Computed values

We ran PBEsol on Cd2SeTe (C2, #5) and found that its energy relative to the C222 order is 2.825 meV/atom.
We ran LAK on Sr2PdAu3Ge4 (I212121) (remark: doubtful: it includes the strain energy of another functional's geometry) and found that its energy relative to the C222 order is 0.671 meV/atom.
We ran r²SCAN0 on ZrGe3O8 (P2/c) (P2/c order with 25% unlike pairs) (remark: doubtful: it includes the strain energy of another functional's geometry) and found that its energy relative to the C222 order is -20.66 meV/atom.
When HfTi3O8 (P2/c, #13) (50% unlike-species pairs, P2/c ordering) is calculated with HSE03 (remark: doubtful: it includes the strain energy of another functional's geometry), the energy relative to the C222 order is 1.448 meV/atom.
We ran PBE on In3P2As (C2221) and found that its energy relative to the C222 order is -1.121 meV/atom.